First-principles data

r2SCAN molecular dynamics run on hydroxylated α-Al₂O₃(0001) with 15.3 bridging OH per nm², one impact of a neutral 25 eV Ar atom, normal incidence, impact parameter 1.44 Å to H (0.8 Å above the top) and 0.95 Å to O (at the top), slab at 0 K, depths below the host's highest atom, negative above it (remark: the total energy wasn't well conserved; one trajectory, not a mean) finished: kinetic energy of the projectile (at 1.2 fs) = 25.03 eV, kinetic energy of the projectile (at 7.1 fs) = 24.97 eV, kinetic energy of the projectile (at 13 fs) = 24.13 eV, kinetic energy of the projectile (at 19 fs) = 19.87 eV, kinetic energy of the projectile (at 22.8 fs) = 15.10 eV, kinetic energy of the projectile (at 26.9 fs) = 10.63 eV
r2SCAN molecular dynamics run on monolayer WSe₂, one impact of a neutral 5 eV H atom, θ = 0°, impact point 0.1 Å from the topmost W, trajectory 1.84 Å and 1.87 Å from two uppermost Se atoms, T = 0 K, depth measured downward from the host's top atom, negative above it (remark: one trajectory, not a mean) finished: kinetic energy of the projectile (at 12.1 fs) = 1.66 eV, kinetic energy of the projectile (at 14.5 fs) = 4.28 eV, kinetic energy of the projectile (at 16.7 fs) = 4.52 eV, kinetic energy of the projectile (at 18.8 fs) = 4.85 eV, kinetic energy of the projectile (at 20.9 fs) = 4.91 eV, kinetic energy of the projectile (at 23 fs) = 4.88 eV